DFT results

## NbV₃O₁₀ (Pm, no. 6)
r²SCAN+rVV10 results
remark: doubtful: it includes the strain energy of another functional's geometry
energy of mixing from V2O5 and Nb2O5 in the P21/m structure: 19.63 meV/atom